Simulation summary

compound; space group; expt.; theory; result
MgCu2-type CaAl₂; -; density 2.405 g/cm³ (X-ray density), a = 8.04 Å (C15 (Cu2Mg type), diffraction); r2SCAN; "density 2.458 g/cm³; mean distance to the nearest neighbour 2.984 Å; lattice constant a 7.980 Å; mean distance from the Ca site to its 16 nearest neighbours 3.345 Å"
ordered HgTe₀.₅S₀.₅; No. 123; -; PBEsol; "density 9.690 g/cm³; mean distance to the nearest neighbour 2.873 Å; lattice constant a 4.090 Å; lattice constant c 5.745 Å; mean distance from the Hg site to its 6 nearest neighbours 2.886 Å"
As1 Ge2 N4 Tl1; No. 82; -; PBEsol; "density 7.208 g/cm³; mean distance to the nearest neighbour 2.005 Å; lattice constant a 5.166 Å; lattice constant c 8.296 Å; mean distance from the As site to its 4 nearest neighbours 2.283 Å"
GeSiO4; P63; -; PBE; "density 2.677 g/cm³; mean distance to the nearest neighbour 1.645 Å; lattice constant a 5.136 Å; lattice constant c 8.944 Å"